Computed values

Formula  Space group  Case  Functional  Remark  Substitution energy E_sub [eV]
FeSi-type CoGe  -  substitutional palladium impurity at the cobalt site, 1 in 16  PBE  -  0.0
AgNaBr2  R-3m  Se substituting for Br, 1 in 14  PBEsol  -  1.9
monoclinic GeSi₂O₆  #5  substitutional antimony impurity at the germanium site, 1 in 4  LDA  doubtful  2.8
cubic Si₄GeC₃  #215  substitutional nitrogen impurity at the germanium site, 1 in 4  PBE  -  -4.4
WMoS4  P-6m2  V substituting for W, 1 in 4  PBE+D3(BJ)  -  -0.1
trigonal GaAl₅Sb₆  #156  substitutional zinc impurity at the aluminum site (site 1 of 5), 1 in 15  PET-OMAD-S+D3(BJ) (machine-learned potential)  -  0.6
tetragonal CuTi₂S₄  #141  substitutional gallium impurity at the copper site, 1 in 4  PBEsol  -  0.0
WMo3SeTe7  P3m1  As substituting for Te (site 5 of 7), 1 in 28  SevenNet-0 (machine-learned potential)  doubtful: it includes the strain energy of another functional's geometry  0.1
rhombohedral Zn₇S₄Se₂Te  #160  substitutional indium impurity at the zinc site (site 5 of 7), 1 in 21  r2SCAN  -  1.9
trigonal Ge₇Si₅  #156  substitutional boron impurity at the silicon site (site 2 of 5), 1 in 15  RPBE  doubtful: it includes the strain energy of another functional's geometry  0.9
rhombohedral Cd₂Hg₂SeTe₃  #160  substitutional indium impurity at the mercury site (next to 4 Te), 1 in 8  r2SCAN+D4  doubtful: it includes the strain energy of another functional's geometry  -0.3
cubic Ba₂AgSb  #225  substitutional lead impurity at the antimony site, 1 in 8  PBEsol  doubtful  1.1
trigonal Cd₂HgF₆  #164  substitutional copper impurity at the cadmium site, 1 in 8  PBEsol  -  2.8
monoclinic GaAl₅As₆  #8  substitutional germanium impurity at the arsenic site (site 2 of 6), 1 in 18  optB86b-vdW  doubtful: it includes the strain energy of another functional's geometry  1.6
trigonal ZnAl₂SiO₆  #164  substitutional niobium impurity at the silicon site, 1 in 4  MACE-MPA-0+D3(BJ) (machine-learned potential)  -  0.1
monoclinic ordered Hf₀.₅Ti₀.₅Se₂  #7  substitutional antimony impurity at the selenium site (site 3 of 4), 1 in 16  PBE  doubtful: it includes the strain energy of another functional's geometry  1.7
tetragonal In₃P₂As  #119  substitutional sulfur impurity at the arsenic site, 1 in 5  PBEsol  -  0.0
rhombohedral ordered In₀.₅Al₁.₅O₃  #146  substitutional cadmium impurity at the indium site, 1 in 4  PBEsol  -  3.1
GeSi3O8  Immm  Al substituting for Si (site 1 of 2), 1 in 9  MACE-MPA-0 (machine-learned potential)  -  0.0
ilmenite-type ZnGeO3  R-3  Ga substituting for Ge, 1 in 8  MACE-MPA-0 (machine-learned potential)  -  0.6
TiO2  Fd-3m  Ge substituting for Ti, 1 in 8  r2SCAN  -  4.4
Sn2GeSi5  Cmm2  Ga substituting for Si (site 3 of 3), 1 in 20  r2SCAN  doubtful: it includes the strain energy of another functional's geometry  0.0
tetragonal ThRu₂Ge₂  #139  substitutional silicon impurity at the germanium site, 1 in 10  PBEsol  -  -0.7
C  -  P substituting for C in a sheet, 1 in 54  PBE  doubtful  2.7